Simulation summary

*CHCCH(O)CHCCH + *O → *CHCCHCH(O)CC + *OH on Rh(100) / RPBE//rev-vdW-DF2 / reaction barrier referenced to the separately adsorbed reactants: 1.48 eV
Ir(cod)(Cp)* + O* → Ir(cyclo[CCH2CH2CHCHCH2CH2CH])(Cp)* + OH* on Ir(100), cod: 1,5-cyclooctadiene / optB88-vdW//rev-vdW-DF2 (remark: the same calculation in rev-vdW-DF2 missed its lab check; a lower path, on which other bonds change too, may exist; a much lower path may exist) / reaction barrier referenced to the separately adsorbed reactants: 1.73 eV